[DFT-HSE06] ZrHfZn4 (F-43m, No. 216), fixed ZrTiZn4 cell (remark: without LO-TO splitting): highest phonon wavenumber at q = 0 (without LO–TO splitting) = 290 1/cm
[DFT-HSE06] Cs2AuCdI (P4/nmm, No. 129), P = 6 GPa: lowest ω_opt(Γ) (< 0 if imaginary) = 14.75 1/cm